At the B2GP-PLYP-D3(BJ)//ωB97X-D3(BJ) level, the gas-phase dissociative electron attachment e⁻ + TeH(OSiMe3) → TeH⁻ + OSiMe3 (remark: not checked against measurements) shows a thermodynamic threshold energy at 0 K of 0.76 eV.
At the ωB97M-V//ωB97X-D3(BJ) level, dissociative electron attachment to gas-phase RuCl₃(OH) yielding Cl⁻ and RuCl₂(OH) (remark: not checked against measurements; a ground state's spin is unsure) shows a thermodynamic threshold energy at 0 K of -1.11 eV.
According to ωB97M-V//ωB97X-D3(BJ), dissociative electron attachment to gas-phase PF₃ yielding F⁻ and PF₂ (remark: not checked against measurements) has a thermodynamic threshold energy at 0 K of 2.32 eV.
At the r2SCAN-D4//ωB97X-D3(BJ) level, the gas-phase dissociative electron attachment e⁻ + OMCTS → C8H23O4Si4⁻ (SMILES [CH2][Si]1(C)O[Si](C)(C)O[Si](C)(C)O[Si](C)(C)O1) + H (parent molecule: octamethylcyclotetrasiloxane) (remark: not checked against measurements) shows a thermodynamic threshold energy at 0 K of 2.90 eV.
According to B2GP-PLYP-D3(BJ)//ωB97X-D3(BJ), the gas-phase ion-pair formation e⁻ + GeH2(NMe2) → GeH2⁻ + NMe2⁺ + e⁻ (remark: not checked against measurements; a ground state's spin is unsure; the ion is taken intact, though it has a lower isomer) has a thermodynamic threshold energy at 0 K of 9.97 eV.
At the PBE0-D3(BJ)//ωB97X-D3(BJ) level, the gas-phase dissociative electron attachment e⁻ + AsH2Ph → AsHPh + H⁻ (remark: not checked against measurements) shows a thermodynamic threshold energy at 0 K of 2.26 eV.
At the CCSD(T)//ωB97X-D3(BJ) level, the gas-phase dissociative electron attachment e⁻ + nPrNH2 → CH3CH2CH2NH⁻ + H (parent molecule: propylamine) (remark: not checked against measurements) shows a thermodynamic threshold energy at 0 K of 3.56 eV.
At the B2GP-PLYP-D3(BJ)//ωB97X-D3(BJ) level, the gas-phase dissociative ionization e⁻ + HfCl3(Me-amd) → HfCl3⁺ + Me-amd + 2 e⁻ (Me-amd: N,N'-dimethylacetamidinato) (remark: not checked against measurements) shows a thermodynamic threshold energy at 0 K of 13.20 eV.
At the B2GP-PLYP-D3(BJ)//ωB97X-D3(BJ) level, the gas-phase dissociative electron attachment e⁻ + IrCp(CO)(NCMe) → Ir(CO)(NCMe) + Cp⁻ (NCMe: acetonitrile) (remark: not checked against measurements) shows a thermodynamic threshold energy at 0 K of 1.50 eV.
According to CCSD(T)//ωB97X-D3(BJ), the gas-phase dissociative electron attachment e⁻ + BMe(OH)2 → B(OH)2 + CH3⁻ (remark: not checked against measurements) has a thermodynamic threshold energy at 0 K of 4.42 eV.
At the B2GP-PLYP-D3(BJ)//ωB97X-D3(BJ) level, the gas-phase dissociative ionization e⁻ + HfO(OH) → Hf(OH)⁺ + O + 2 e⁻ (remark: not checked against measurements) shows a thermodynamic threshold energy at 0 K of 13.93 eV.
According to ωB97M-V//ωB97X-D3(BJ), dissociative electron attachment to gas-phase WO₂Br₂ yielding O⁻ and WOBr₂ (remark: not checked against measurements; a ground state's spin is unsure) has a thermodynamic threshold energy at 0 K of 5.34 eV.